Calculated properties

An O atom (bonded to 1 In and 2 Ga; 3.55 Å from the defect) at interstitial H (charge -1; as a hydroxyl; nearest metals Ga at 2.6 Å, Zn at 2.6 Å, Zn at 2.8 Å, In at 2.9 Å and In at 3.1 Å) in non-crystalline InGaZnO4 was studied in DFT (r2SCAN) (remark: such values missed their lab check; a learned potential made the glass; metals trap two of the electrons, and in HSE06 such forms are almost never as stable as charge +1), where its quadrupole coupling C_Q of ¹⁷O equals 6.05 MHz and its field-gradient asymmetry η equals 0.56.